SiH₃/NiSi(010) adlayer (Ni/Si-terminated substrate, axes b < a < c), simulation cell of 1.16 nm² in the surface plane by rev-vdW-DF2 (remark: at best metastable in rev-vdW-DF2) -> electron work function at a surface coverage of 0.9 nm⁻² 4.90 eV, adsorbate Bader charge, averaged over the adlayer, at 0.9 adsorbates/nm² -0.05 e, electron work function at a surface coverage of 2.6 nm⁻² 4.73 eV, adsorbate Bader charge, averaged over the adlayer, at 2.6 adsorbates/nm² -0.05 e, electron work function at a surface coverage of 6.1 nm⁻² 4.55 eV, adsorbate Bader charge, averaged over the adlayer, at 6.1 adsorbates/nm² -0.21 e
alpha-gallium oxide, Sn_Ga by DD-RSH-CAM (remark: this method missed its lab check) -> highest stable charge state 1 e, q_min (lowest stable charge state) 0.00 e
molecule of N₂ occupying an interstice of a low-density amorphous InGaZnO₄ network (mass density 4.75 g/cm³), site adjoining a void, optimized at q = 0 to molecular N₂, one N with no M–N bond, the other with a 2.30 Å bond to Zn, ε_F at the CBM, chemical potential from N₂ gas by HSE06 hybrid DFT (remark: a learned potential made the glass; not checked against measurements; without dispersion; one site in one model) -> E^f (q = 0) -0.14 eV
amorphous ternary oxide containing indium and zinc in a mole ratio of 1 to 1, O atom (bonded to 2 In and 2 Zn at 1.92 to 2.44 Å), quenched sample no. 2, free of defects by r2SCAN meta-GGA (remark: such values missed their lab check; a learned potential made the glass) -> C_Q(¹⁷O) -1.22 MHz, asymmetry parameter of the nuclear quadrupole interaction 0.60
PdTeI (space group P42/mmc), r2SCAN structure by r2SCAN meta-GGA (remark: without dispersion, so weakly bound layers or chains may lie too far apart) -> ballistic-limit conductance per cross-sectional area, current crossing the (001) plane 0.505 ×10¹⁵ S/m², ballistic-limit conductance per cross-sectional area, current crossing the (100) plane 0.0633 ×10¹⁵ S/m², ballistic-limit conductance per cross-sectional area, current crossing the (110) plane 0.0642 ×10¹⁵ S/m², ballistic-limit conductance per cross-sectional area, current crossing the (101) plane 0.419 ×10¹⁵ S/m², ballistic-limit conductance per cross-sectional area, current crossing the (111) plane 0.366 ×10¹⁵ S/m²
reaction MoCp2Cl* → MoCpCl* + (Cp)* on Mo(110) by harmonic transition-state theory on optB88-vdW//rev-vdW-DF2 (remark: the same calculation in rev-vdW-DF2 missed its lab check on barriers; further bonds break past the saddle) -> log₁₀ of the forward rate constant k_f (s⁻¹) at 200 °C 8.8, log₁₀ of the forward rate constant k_f (s⁻¹) at 300 °C 9.6, log₁₀ of the forward rate constant k_f (s⁻¹) at 400 °C 10.2, base-10 logarithm of the per-site reverse rate constant in s⁻¹ at 300 °C and unit coverages 5.1
interstitial oxygen in an a-Al₂O₃ stack contacted on both sides by TaN(001) electrodes, depth in electrode 2.9 Å (from interface 1), sheet density 8.0×10¹³ cm⁻² by DFT (PBEsol) (remark: one site in one model; the defect moves or rebonds away from this site) -> Bader partial charge of O -1.29 e
α-quartz silica, Sn_Si by r²SCAN with HSE06 band edges (remark: a charge may not be stable; the host's gap may be too narrow) -> (0/-) CTL above the VBM 6.11 eV, (0/-) CTL below the CBM 1.68 eV, (-/2-) CTL above the VBM 6.26 eV, (-/2-) CTL below the CBM 1.53 eV
Si-terminated NiSi₂(111) slab with one Ta atom substituted for Si in its uppermost atomic plane, Ta shifts off the site during geometry optimization by r²SCAN+rVV10 on rescaled rev-vdW-DF2 geometries (remark: the same calculation in rev-vdW-DF2 missed its lab check on pure metals) -> Ta_Si defect formation energy with chemical potentials from solid Ta and solid Si 1.10 eV, segregation energy relative to the equivalent site 4.6 Å below the surface (negative if this site is favored) 0.10 eV
aluminum (Al) (space group Fm3̄m, #225), freestanding 2.99-nm-thick (111)-oriented thin film, 13-layer slab at 300 K, current in the [12̄1] direction by r2SCAN meta-GGA (remark: not checked against measurements) -> ballistic electrical conductance per unit transverse length 44.3 G₀/nm, ballistic conductance per unit cross-sectional area 1.15 ×10¹⁵ S/m², ballistic G/A as a fraction of the bulk value 0.805, conductivity ratio σ/σ_bulk assuming equal, constant relaxation times 0.677
reaction Ru(cymene)(chd)(g) + CH3OH(g) + 33/2 O2(g) → Ru(s) + 17 CO2(g) + 13 H2(g), chd: 1,3-cyclohexadiene, cymene: p-cymene by ωB97M(2) with measured sublimation enthalpies (remark: the same calculation in ωB97M-V missed its lab check) -> heat of reaction at 298 K (ΔH) -66.79 eV
4H-silicon carbide, V_C-O_C, 4H polytype, charge +2, on the C site with 4 Si at 1.89 Å and the C site with 4 Si at 1.88 to 1.90 Å, atom: Si with 2 C at 1.93 Å and 1 Si at 2.36 Å, 1.4 Å from the defect by r²SCAN ΔSCF (remark: such values missed their lab check; the frozen core may make Si's shifts 10 to 20% too large) -> silicon 2p core-electron binding energy minus its value at the same site in the defect-free lattice 0.31 eV, ΔE_B(Si 2p) relative to the perfect-crystal Si site average 0.33 eV, initial-state Si 2p binding-energy shift with respect to the corresponding site in the pristine crystal 0.96 eV, screening contribution to the Si 2p binding-energy shift with respect to the corresponding site in the pristine crystal -0.65 eV
m-hafnium oxide, As_O, O site type: 4 × Hf at mean 2.20 Å, spin polarization 1 μB at q = +4 and 0 μB at q = +3 by HISS (remark: it has rearranged away from the named sites; one charge is never the lowest (negative U); an unsure charge correction; such values missed their lab check) -> Franck–Condon energy E_FC in final charge state +4, from the ground-state geometry of initial charge state +3 0.97 eV, mean number of phonons emitted (Huang–Rhys factor) on relaxing in charge state +4 from the charge +3 geometry 26, effective phonon energy ħΩ in charge state +4, along the +4/+3 configuration coordinate 30 meV, Franck–Condon energy E_FC in final charge state +3, from the ground-state geometry of initial charge state +4 1.00 eV, mean number of phonons emitted (Huang–Rhys factor) on relaxing in charge state +3 from the charge +4 geometry 27, effective phonon energy ħΩ in charge state +3, along the +4/+3 configuration coordinate 30 meV
bare Cu(111), reaction [C4H9O3P]H* + RuO4 → [C4H9O3P]RuO3(OH)* at a full inhibitor layer of butylphosphonic acid (bound by BuPO3H2 → PC4H10O3* + ½ H2; 5.4 per nm²), less one molecule per cell,, 1.48 nm² cell, gas at 10 Pa by transition-state theory on optB88-vdW//r²SCAN+rVV10 (remark: not checked against measurements; from a constrained structure, not a true saddle; its electronic state is in doubt; the rate leaves out the wait in a deeper state, so may be far too fast; the reference layer relaxed to a lower form; the top may be a constrained point on the way into the layer; with estimated vibrations) -> log10 of the reverse rate constant in s⁻¹ at 250 °C -0.3, log10 of the reaction probability at 250 °C -4.7
a-Al₂O₃ functionalized with OH at 7.2 groups/nm², surface Al atom (bonded to 4 O, and to O of the adsorbate; 1.6 Å below the adsorbate-free surface's top heavy atom) beside intact adsorbed Hf(OMe)4, surface coverage 0.90 nm⁻² by r²SCAN ΔSCF on r²SCAN+rVV10 geometries (remark: its lab check passed, but had no case like this; one small patch, and a learned potential made the glass; the surface is metastable, as it has a lower form; partly dissociated, with a bond stretched by over 18%; its calibration, in a metal, may not carry over; a bond of the surface opens) -> Al 2p3/2 core ionization energy (relative to the vacuum level of the surface with no adsorbate, calibrated using one experimental peak) 79.60 eV
am-In₂O₃, O atom (bonded to 4 In; 2.83 Å from the defect) at an O vacancy holding two H (charge +2; as one H on metal and a hydroxyl; the missing O was bonded to 4 In; nearest metals In at 1.9 Å, In at 2.2 Å, In at 2.3 Å, In at 2.5 Å and In at 3.7 Å) by r2SCAN meta-GGA (remark: such values missed their lab check; a learned potential made the glass; the sign means little, as η is near 1) -> C_Q(¹⁷O) 2.81 MHz, asymmetry parameter of the nuclear quadrupole interaction 0.94